- Ru₂Al₃ in I4/mmm, +1.12% shear deformation between [100] and [001]: hybrid DFT (HSE06) density of states N(E) averaged over approximately E_F ± 0.2 eV 0.182 states/eV per atom, strain energy per atom 0.590 meV per atom, shear stress 1.295 GPa
- pyroxene-type BiGaO₃, (010) in-plane biaxial strain of +0.75%: DFT (r2SCAN) average volume per atom 14.0 A^3/atom
- LaAg2Al2 in I4/mmm, +1% uniaxial strain along [110]: DFT (r2SCAN) average volume per atom 21.6 A^3/atom
- Rh₃Pt₃Au₂Zn₄ in I4/mmm, ε_[001] = -1.6%, uniaxial: DFT (r2SCAN) (remark: without LO-TO splitting) ω_max(Γ) 240 cm⁻¹